First-principles data

Ag$_{14}$MnAu in P$\bar{1}$; PET-OMat-S (machine-learned potential); bulk modulus K: 88 GPa
Ni3C in R-3c; AM05 (remark: doubtful: it includes the strain energy of another functional's geometry); ΔH$_{f}$: 0.02 eV per atom; vs expt.: Ni3C (hexagonal, R-3c): formation enthalpy 36 kJ/mol, or 0.0933 eV/atom (298 K)
Z phase (NbCrN), tin-on-chromium substitution (Sn$_{\mathrm{Cr}}$), sublattice concentration 1/8; DFT-r2SCAN; substitution energy E$_{sub}$: 2.41 eV
Pd$_{4}$NiIn$_{5}$(110) surface in P4/mmm, d$_{slab}$ = 4.5 Å; DFT-r2SCAN; E$_{surf}$: 0.93 J/m^2
NdIrSi$_{3}$(100) surface in I4mm, d$_{slab}$ = 6.3 Å; DFT-PBEsol; magnetic moment per atom: 0.67 Bohr magnetons per atom
ZrTi$_{2}$Sn$_{2}$S$_{10}$, arsenic-on-sulfur substitution (As$_{\mathrm{S}}$) (next to 3 Ti) in a sheet, sublattice concentration 1/30; DFT-r2SCAN; cell length a: 3.594 Å; lattice constant b: 31.13 Å; geometric thickness (center to center of the outermost atoms): 3.309 Å; doped-site bond distance d$_{avg}$, averaged over the 3 nearest neighbours: 2.631 Å; per-atom area change ΔA/A$_{0}$: -0.314 %
ZrMn$_{4}$In in F$\bar{4}$3m; HSEsol (remark: doubtful: the result may owe much to the strain of another method's geometry); near-Fermi-level density of states (DOS, window half-width ≈ 0.4 eV): 0.382 states/eV per atom; spin polarisation near the Fermi level: 12.24 %; largest on-site spin moment: 3.557 Bohr magnetons
Ti$_{2}$Nb$_{2}$GaC$_{3}$ in P6$_{3}$/mmc, zirconium-on-titanium substitution (Zr$_{\mathrm{Ti}}$), 25% Zr-doped; DFT-PBEsol; near-Fermi-level density of states (DOS, window half-width ≈ 0.4 eV): 0.449 states/eV per atom
Sc7Te in Cmcm, S substituting for Te, 1 in 4; SG4; near-Fermi-level density of states (DOS, window half-width ≈ 0.4 eV): 1.353 states/eV per atom
Mg2GaPN4 in Pmn21, Hg substituting for Ga, 1 in 4; TASK; net μ$_{spin}$ per cell: 0.997 Bohr magnetons; largest on-site spin moment: 0.307 Bohr magnetons
Ti$_{8}$PbO$_{9}$ in R3m, pair in the close arrangement; GFN1-xTB (tight binding) (remark: doubtful: it includes the strain energy of another functional's geometry); pair interaction energy (negative = attractive): 0.036 eV
Cr$_{9}$Ru$_{4}$ in R$\bar{3}$m, cobalt-on-ruthenium substitution (Co$_{\mathrm{Ru}}$) (16-fold site), sublattice concentration 1/16; DFT-r2SCAN; cell length a: 4.629 Å; c: 25.36 Å; doped-site bond distance d$_{avg}$, averaged over the 16 nearest neighbours: 2.732 Å; relative change in volume per atom: -0.426 %
BaRuCoO$_{5}$ in C2/c, neutral oxygen vacancy (V$_{\mathrm{O}}$) (site 1 of 3), periodic cell with 32 atoms; GAM (remark: doubtful: the moment doesn't fit the electron count, so bands are partly filled on this k-mesh); net μ$_{spin}$ per cell: 4.349 Bohr magnetons; largest on-site spin moment: 2.568 Bohr magnetons
Mg$_{2}$YAs$_{2}$, (11$\bar{2}$0)-oriented film, roughly 11 angstroms thick, using the ordered phase's crystallographic axes, outermost magnesium atoms replaced by indium; TASK; near-Fermi-level density of states (DOS, window half-width ≈ 0.2 eV): 0.291 states/eV per atom
Ti3Mo2Pt in P4/mmm, neutral Ti vacancy (next to 4 Mo, 4 Pt and 6 Ti), 24-atom cell, from the pure elements; DFT-HSE06 (remark: doubtful: it includes the strain energy of another functional's geometry); formation enthalpy: 3.76 eV
Sc$_{4}$Ni$_{2}$ZnGa(10$\bar{1}$0) surface in R$\bar{3}$m, d$_{slab}$ = 3.9 Å; DFT-HSE06; near-Fermi-level density of states (DOS, window half-width ≈ 0.2 eV): 0.744 states/eV per atom
KInO$_{2}$ in R$\bar{3}$m, zinc-on-indium substitution (Zn$_{\mathrm{In}}$), sublattice concentration 1/7; DFT-HSE06 (remark: doubtful: it includes the strain energy of another functional's geometry); substitution energy E$_{sub}$: 3.27 eV
LaCu$_{4}$Ga$_{6}$ in P$\bar{6}$m2, lead-on-gallium substitution (Pb$_{\mathrm{Ga}}$) (12-fold site), sublattice concentration 1/18; PET-OMat-S (machine-learned potential); substitution energy E$_{sub}$: 1.17 eV
CsClF6 in R-3, (11-20) surface, 11.8 Å film; DFT-PBEsol; electron affinity: 4.65 eV
LaIr$_{2}$GeP in Cmme, silicon-on-germanium substitution (Si$_{\mathrm{Ge}}$), sublattice concentration 1/6; DFT-r2SCAN; near-Fermi-level density of states (DOS, window half-width ≈ 0.4 eV): 0.486 states/eV per atom
BiGaTeO$_{6}$(11$\bar{2}$0) surface in P312, d$_{slab}$ = 10.4 Å; DFT (LDA); valence band maximum below the vacuum level: 7.34 eV
Ba2Ga3Sn5 in P-4m2; rev-vdW-DF2; near-Fermi-level density of states (DOS, window half-width ≈ 0.4 eV): 0.448 states/eV per atom
Ca$_{3}$ZnAl$_{3}$Ge$_{2}$ in P31m, arsenic-on-germanium substitution (As$_{\mathrm{Ge}}$), sublattice concentration 1/6; OFR2 (remark: doubtful: it includes the strain energy of another functional's geometry); substitution energy E$_{sub}$: -0.68 eV
V5Mo2 in C2/m, (100) surface, 9.0 Å film; r2SCAN+SOC (remark: doubtful: it includes the strain energy of another functional's geometry); E$_{surf}$: 3.08 J/m^2